DFT results

| Crystal | Space group | System | experiment | Method | Theoretical energy gap [eV] |
|---|---|---|---|---|---|
| monoclinic HfO2 | P21/c | +3% uniaxial strain along [001] | unstrained HfO2 (monoclinic, P21/c): band gap 5.8 eV | HSE06 | 5.77 |